We ran DFT (LDA) on FeNi2 (space group Pnma) and found that its density of states within about 0.4 eV of the Fermi level is 0.985 states/eV per atom, its spin polarisation near the Fermi level is -50.04 % and its largest spin moment on one atom is 2.663 μB. We ran r2SCAN+SOC on Ir2Rh4Al3Cd3 (space group Pmmm, No. 47) (on the lattice of Ir2Rh4Al3Ga3) and found that its density of states within about 0.4 eV of the Fermi level is 0.309 states/eV per atom. When ScNb3Co8 (space group R3m) is calculated with hybrid DFT (HSE06) (remark: doubtful: a missing or small moment may come from starting with too little spin, or none), the density of states within about 0.4 eV of the Fermi level is 0.839 states/eV per atom. When Zn3SeTe2 (space group C2/c, No. 15) is calculated with vdW-DF2, the density of states within about 0.4 eV of the Fermi level is 0.322 states/eV per atom. We ran DFT-PBEsol on NbSTe (space group F-43m, No. 216) and found that its density of states within about 0.4 eV of the Fermi level is 0.679 states/eV per atom. In experiments on Mn2N (orthorhombic, Pbcn), the ordered moment is 1.6 μB (for Mn, 120 K). We ran optB88-vdW on dimanganese nitride (space group Pbcn, No. 60) (spins ferromagnetic) and found that its density of states within about 0.4 eV of the Fermi level is 0.962 states/eV per atom, its spin polarisation near the Fermi level is 8.35 % and its largest spin moment on one atom is 1.779 μB. When Al4NP2Sb (space group Pm) (Pm order with 46% unlike pairs) is calculated with hybrid DFT (HSE06), the density of states within about 0.4 eV of the Fermi level is 0.096 states/eV per atom. We ran hybrid DFT (HSE06) on La2Cu2O5 (space group Pbam, No. 55) (-0.8% biaxial strain in the (100) plane) and found that its density of states within about 0.4 eV of the Fermi level is 0.178 states/eV per atom, its energy relative to the unstrained cell is 0.786 meV/atom and its mean in-plane stress, positive in tension is -1.209 GPa. We ran OFR2 on Ag2ZnAlTe4 (space group Fmm2, No. 42) and found that its density of states within about 0.4 eV of the Fermi level is 0.439 states/eV per atom. We ran DFT (r2SCAN) on VZr5C6 (space group C2/m, No. 12) and found that its density of states within about 0.4 eV of the Fermi level is 0.261 states/eV per atom. We ran DFT (LDA) on In2SnGeGa2Te6 (space group Amm2, No. 38) and found that its density of states within about 0.4 eV of the Fermi level is 0.427 states/eV per atom. We ran OFR2 on ReWSe4 (space group P-3m1, No. 164) (remark: doubtful: a missing or small moment may come from starting with too little spin, or none) and found that its density of states within about 0.4 eV of the Fermi level is 0.537 states/eV per atom.